Task: estimate the DFT-r2SCAN result for Li2MgZnSb2 in I-42d.
Answer: smallest principal value of the conduction-band effective mass tensor 0.32 mₑ, effective electron mass mn* in the direction of largest mass 0.38 mₑ, electron DOS mass 0.53 mₑ, CB to CB+1 separation ΔE at the CBM k-point 0.37 eV, smallest splitting between the lowest and next conduction bands near the conduction band minimum 0.00 eV and effective hole mass mh* along the direction of smallest mass 0.37 mₑ

Q: What does a calculation of effective masses (r2SCAN on LDA's structure, without spin-orbit coupling) give for CaGeN2 in I-42d?
A: The smallest principal value of the conduction-band effective mass tensor is 0.31 mₑ, the effective electron mass mn* in the direction of largest mass is 0.37 mₑ, the electron DOS mass is 0.34 mₑ, the CB to CB+1 separation ΔE at the CBM k-point is 1.02 eV, the smallest splitting between the lowest and next conduction bands near the conduction band minimum is 0.91 eV and the average hole effective mass is 0.96 mₑ.

Task: estimate the DFT-r2SCAN result for MgAgAs-type AuScSn.
Answer: smallest principal value of the conduction-band effective mass tensor 0.54 mₑ, effective electron mass mn* in the direction of largest mass 0.54 mₑ, electron DOS mass 1.549 mₑ, CB to CB+1 separation ΔE at the CBM k-point 1.20 eV, effective hole mass mh* along the direction of smallest mass 0.498 mₑ and maximum eigenvalue of the hole effective-mass tensor 0.498 mₑ

Q: What does DFT-r2SCAN give for In2Mg3N4 in C2?
A: The smallest principal value of the conduction-band effective mass tensor is 0.14 mₑ, the effective electron mass mn* in the direction of largest mass is 0.18 mₑ, the electron DOS mass is 0.15 mₑ, the CB to CB+1 separation ΔE at the CBM k-point is 2.25 eV, the smallest splitting between the lowest and next conduction bands near the conduction band minimum is 2.18 eV and the absolute CBM offset between spin channels is 0.00 eV.